{"formula": "Zn₂SnTe₄(110) surface", "sg": "Pmn2₁", "xc": "r²SCAN+rVV10", "E_vac − E_VBM [eV]": 5.41}
{"formula": "GeSi₂N₄", "sg": "P6₃/m", "xc": "r²SCAN", "calculated lowest direct bandgap [eV]": 4.35}
{"formula": "BaIr₂S₄", "sg": "P2₁/m", "case": "no spin", "xc": "r²SCAN", "formation energy from the elements [eV per atom]": -1.04}
{"formula": "MnNi₂", "sg": "Immm", "xc": "r²SCAN+rVV10", "calculated energy gap [eV]": 0.00}